Task: estimate the r2SCAN+D4 result for Li2YBiI6 (#11).
Answer: net magnetic moment 0.0 μB/atom

Task: estimate the r²SCAN result for CsCuHgTe2 (I-4m2).
Answer: net magnetic moment 0.0 μB/atom

Task: estimate the r²SCAN result for Dy3Au4Si4 (#71) (remark: 4f moments left out).
Answer: net magnetic moment 0.0 μB/atom

Q: What does r²SCAN give for Pb2MgWO6 (lead magnesium tungstate) (#5)?
A: The net magnetic moment is 0.0 μB/atom.

Q: What does r²SCAN give for La2NiPdO6 (P21/c)?
A: The net magnetic moment is 0.0 μB/atom.

Task: estimate the r²SCAN result for V5Ge2Si (#140).
Answer: net magnetic moment 0.0 μB/atom

Q: What does r2SCAN+rVV10 give for NbMoTe (#129)?
A: The net magnetic moment is 0.0 μB/atom.

Q: What does GGA-PBE give for CuGaF6 (#150)?
A: The net magnetic moment is 0.0 μB/atom.

Task: estimate the r²SCAN result for YNiSi (#62).
Answer: net magnetic moment 0.0 μB/atom

Task: estimate the GGA-PBE result for LaTe3 (lanthanum tritelluride) (#221).
Answer: net magnetic moment 0.0 μB/atom

Task: estimate the HSE result for MnF4 (manganese tetrafluoride) (#2).
Answer: net magnetic moment 0.0 μB/atom

Task: estimate the r²SCAN result for NaP (sodium monophosphide) (#20).
Answer: net magnetic moment 0.0 μB/atom

Q: What does HSEsol give for CaAl2Se4 (#166)?
A: The net magnetic moment is 0.0 μB/atom.

Task: estimate the r2SCAN+rVV10 result for LiScSe2 (#65).
Answer: net magnetic moment 0.0 μB/atom

Task: estimate the r2SCAN+U result for MnFe2O2F4 (#60).
Answer: net magnetic moment 0.0 μB/atom

Task: estimate the r²SCAN result for Na3Pt3Sb2 (#166).
Answer: net magnetic moment 0.0 μB/atom

Q: What does r²SCAN give for SrCuSeF (#129)?
A: The net magnetic moment is 0.0 μB/atom.

Q: What does r²SCAN give for Cu2Mg3O4Cl2 (#139)?
A: The net magnetic moment is 0.0 μB/atom.

Q: What does r²SCAN give for LiO3 (lithium ozonide) (#44)?
A: The net magnetic moment is 0.0 μB/atom.

Task: estimate the r²SCAN result for Ti3Pt4Sb4 (#121).
Answer: net magnetic moment 0.0 μB/atom

Task: estimate the r2SCAN+D4 result for LuOCl (lutetium oxychloride) (#129).
Answer: net magnetic moment 0.0 μB/atom

Task: estimate the r²SCAN result for Y5P4 (#87).
Answer: net magnetic moment 0.0 μB/atom

Q: What does r2SCAN+rVV10 give for KO2 (Immm) (remark: the magnetic order is undecided)?
A: The net magnetic moment is 0.3 μB/atom.

Q: What does r2SCAN+rVV10 give for BaAg2S2 (P-3m1)?
A: The net magnetic moment is 0.0 μB/atom.

Q: What does r2SCAN+U give for Sr2Co2O5 (#9)?
A: The net magnetic moment is 0.0 μB/atom.

Task: estimate the r2SCAN+rVV10 result for RbMnN2 (#227).
Answer: net magnetic moment 0.0 μB/atom

Q: What does r2SCAN+rVV10 give for AgScP2Se6 (#163)?
A: The net magnetic moment is 0.0 μB/atom.

Q: What does r2SCAN+rVV10 give for K3LiTi4O10 (#63)?
A: The net magnetic moment is 0.0 μB/atom.

Q: What does r2SCAN+rVV10 give for AuCrSe2 (R3m)?
A: The net magnetic moment is 0.0 μB/atom.

Q: What does r2SCAN+rVV10 give for CoTeCl (P3m1)?
A: The net magnetic moment is 0.0 μB/atom.

Q: What does r²SCAN give for Sr2LaFe2O7 (#139) (remark: the magnetic order is undecided)?
A: The net magnetic moment is 0.0 μB/atom.

Q: What does r²SCAN give for Li4IrO4 (#47)?
A: The net magnetic moment is 0.0 μB/atom.